We ran PBE on AgAl₃ (C2/m) (initial space group C2/m) and found that its closest interatomic contact involving silver is 2.856 Å.
We ran PBE on Li₂AgF₃ (C2/m) and found that its closest interatomic contact involving silver is 2.445 Å.
We ran PBE+D3(BJ) on AgF2 (P21/c) and found that its closest interatomic contact involving silver is 2.092 Å.